Computed values

| Formula | Space group | Functional | Result |
|---|---|---|---|
| CrAuAl2 | R3m, no. 160 | r2SCAN | total magnetic moment per atom 0.01 μB/atom |
| FeB3 | Pmn2_1, no. 31 | r2SCAN | ΔH_f -0.07 eV/atom |
| BaCoTe3 | Pbcm, no. 57 | r2SCAN | total magnetic moment per atom 0.00 μB/atom |
| Ag3ZrNbS5 | P3m1, no. 156 | r2SCAN+rVV10 | computed bandgap 0.00 eV |